We ran HSE on ordered Ga0.25Al0.75As0.25P0.75 (#156) and found that its V/N is 21 Å³/atom.
When NbIr2Cu (#139) is calculated with LDA, the V/N is 14 Å³/atom.